Calculated properties

SiOCH, modeled as methylated amorphous SiO₂ with 2.8 Si-CH₃ and 1.4 OH per nm², reaction O-H* + MoCl5 → O-MoCl4* + HCl at a full inhibitor layer of acetic acid (bound by AcOH + OH* → C2H3O2* + H2O; 0.7 per nm²), 1.45 nm² supercell, gas pressure 10 Pa | transition-state theory on r²SCAN+rVV10 (remark: not checked against measurements; one patch of a glass that a learned potential made; the slab may have a lower form; with estimated vibrations) | log10 of net reaction events per site per second at 250 °C, disregarding competing reactions: -16.3 | log10 of net reaction events per site per second at 400 °C, disregarding competing reactions: -12.9 | log10 of net reaction events per site per second at 550 °C, disregarding competing reactions: -10.7